{"formula": "Ca4PdAgAu2", "sg": "R-3m, no. 166", "xc": "r2SCAN", "K0 [GPa]": 52}
{"formula": "Sr2B5O9Cl", "sg": "Pnn2, no. 34", "xc": "r2SCAN", "K0 [GPa]": 74}